compound	space group	case	theory	computed band gap [eV]
YGaH6	R-3m	+2% biaxial strain in the (0001) plane, other dimensions held	HISS	0.0